Formula & Symmetry & System & Functional & Remark & Result \\
\hline
Ga2AlAs3 & P3m1 & - & DFT-PBEsol & - & reciprocal of the direction-averaged inverse hole effective mass 0.125 m₀ \\
HfSi$_2$O$_6$ & C222, orthorhombic & +2% uniaxial strain along [010] & DFT-PBE & doubtful & reciprocal of the direction-averaged inverse hole effective mass 2.023 m₀ \\
MgZn2O3 & P3m1 & - & DFT-PBEsol & doubtful & reciprocal of the direction-averaged inverse hole effective mass 0.611 m₀ \\
LiS$_2$O$_2$Cl & Imm2, orthorhombic & - & r2SCAN+D3(BJ) & - & reciprocal of the direction-averaged inverse hole effective mass 1.487 m₀ \\
C-type Y$_2$O$_3$ & - & +2.4% biaxial strain in the (001) plane & DFT-r2SCAN & doubtful & reciprocal of the direction-averaged inverse hole effective mass 1.883 m₀; energy difference ΔE with respect to the unstrained lattice 10.98 meV per atom \\
KAlSiO4 & P31c & -2% biaxial strain in the (0001) plane & DFT-PBEsol & - & reciprocal of the direction-averaged inverse hole effective mass 1.853 m₀; energy difference ΔE with respect to the unstrained lattice 4.827 meV per atom; average in-plane stress (tensile positive) -2.507 GPa \\
ordered Na$_{0.75}$Li$_{0.25}$S & P$\bar{3}$m1, trigonal & +2.4% biaxial strain in the (0001) plane & DFT-PBEsol & doubtful & reciprocal of the direction-averaged inverse hole effective mass 1.173 m₀ \\
BaSr3Si4N8 & Cm & - & DFT-PBEsol & - & reciprocal of the direction-averaged inverse hole effective mass 0.820 m₀ \\
Pb$_2$ZrTiO$_6$ & Pmm2, orthorhombic & -1.6% biaxial strain in the (001) plane & DFT-PBEsol & doubtful & reciprocal of the direction-averaged inverse hole effective mass 0.498 m₀ \\
HfZrSnO6 & P3m1 & at 5 GPa & DFT-PBEsol & - & reciprocal of the direction-averaged inverse hole effective mass 0.973 m₀ \\
GeHfO$_3$ & Pm$\bar{3}$m, cubic & at 3 GPa & DFT (LDA) & doubtful & reciprocal of the direction-averaged inverse hole effective mass 1.564 m₀ \\
PbFCl-type SrFCl & - & +2.4% biaxial strain in the (001) plane & revPBE & doubtful & reciprocal of the direction-averaged inverse hole effective mass 1.615 m₀ \\